DFT results

[r²SCAN] trigonal CdFeInS4 [P3m1]: net spin moment = 0.00 μ_B/atom
[r2SCAN+U] trigonal Rb2AgCrCl6 [P-3m1]: net spin moment = 0.00 μ_B/atom
[HSE] tetragonal LiCuSe [P4/nmm]: net spin moment = 0.00 μ_B/atom
[r2SCAN+rVV10] SmBi4 [P4/nbm] (remark: 4f moments left out): net spin moment = 0.00 μ_B/atom
[r²SCAN] tetragonal BaZn2N2 [I41/amd]: net spin moment = 0.00 μ_B/atom
[r2SCAN+rVV10] tetragonal SrCuSeF [P4/nmm]: net spin moment = 0.00 μ_B/atom
[r²SCAN] CuCl [P63]: net spin moment = 0.00 μ_B/atom
[r²SCAN] Cu2MnSiTe4 [I-42m]: net spin moment = 0.00 μ_B/atom
[r²SCAN] orthorhombic Eu2Rh5B4 [Fmmm]: net spin moment = 1.21 μ_B/atom
[r²SCAN] MnPt(CN)2 [C2/m]: net spin moment = 0.00 μ_B/atom
[PBE+D3] Si(NH3)H2I2 [Pmn21]: net spin moment = 0.00 μ_B/atom
[r2SCAN+rVV10] tetragonal Cs2HgPdF6 [I4/mmm]: net spin moment = 0.00 μ_B/atom
[r²SCAN] Ti2ZnC MAX phase: net spin moment = 0.00 μ_B/atom
[r²SCAN] orthorhombic Cs3NbSn5 [Cmcm]: net spin moment = 0.00 μ_B/atom
[r2SCAN+rVV10] trigonal MoSiN2S [P3m1]: net spin moment = 0.00 μ_B/atom
[r²SCAN] CsRb2InF6 [C2/c]: net spin moment = 0.00 μ_B/atom